First-principles data

tetragonal Ti3Cu (I4/mmm) by EAM (force field) (remark: doubtful: it relaxed to a cell whose proportions differ from the given one's by over 8%) → shear modulus (Hill average) 32.56 GPa, Young's modulus (Hill average) 88.36 GPa, elastic constant C11 118.8 GPa, elastic constant C12 97.52 GPa, elastic constant C13 93.14 GPa, elastic constant C33 121.0 GPa
tetragonal CaCrMnP2 (I-4m2), +1.5% biaxial strain in the (100) plane by DFT-PBEsol (remark: without LO-TO splitting) → highest zone-center phonon frequency 413 cm-1
cubic K2LiYI6 (Fm-3m) by DFT-HSE06 → density 3.683 g/cm³, mean distance to the nearest neighbour 3.209 Å, lattice constant a 11.90 Å, mean distance from the K site to its 12 nearest neighbours 4.209 Å
Sr2IrH5 (I4mm) by DFT-r2SCAN → lowest optical phonon at the zone centre (negative if imaginary) 114.7 cm⁻¹